Computed values

Task: estimate the MACE-MPA-0 (machine-learned potential) result for LaZrBi (space group P4/nmm).
Answer: volume 29.4 Å^3/atom

Q: What does r²SCAN give for Sc2AlN3 (space group No. 164) (-1.5% (0001) biaxial strain)?
A: The volume is 10.1 Å^3/atom.

Q: What does MS-PBEl give for La3AsS2 (space group Immm)?
A: The volume is 26.9 Å^3/atom.

Task: estimate the SevenNet-0+D3(BJ) (machine-learned potential) result for CsInRuH6 (space group P312).
Answer: volume 14.3 Å^3/atom

Q: What does MS0 give for Ti4Al3 (space group No. 139)?
A: The volume is 16.6 Å^3/atom.

Task: estimate the mBEEF result for Zr4NiPd (space group No. 97).
Answer: volume 19.0 Å^3/atom

Task: estimate the LDA result for YAgTe2 (space group No. 10).
Answer: volume 29.1 Å^3/atom

Q: What does r²SCAN give for PtAlGe (space group No. 216)?
A: The volume is 17.3 Å^3/atom.